DFT results

With DFT-r2SCAN, we obtain for the 11 O atoms (those within 4 Å of the defect) at an O vacancy (charge 0; the missing O was bonded to 2 Ga and 1 Zn; nearest metals Ga at 1.3 Å, Ga at 1.7 Å, Zn at 2.3 Å, Ga at 3.1 Å and Zn at 3.1 Å) in amorphous InGaZnO_x (In/Ga/Zn molar ratio 1/3/6) (remark: not checked against measurements; a learned potential made the glass) an average initial-state O 1s core-level binding energy shift relative to the same atoms in the defect-free structure of 0.03 eV.

Calculations on the jump of one host Al atom into a neighboring Al vacancy in Al (Fm-3m) (2.83 Å jump with fractional vector 0, 0.5, 0.5) with DFT-r2SCAN (remark: not checked against measurements) yield a migration barrier of 0.75 eV.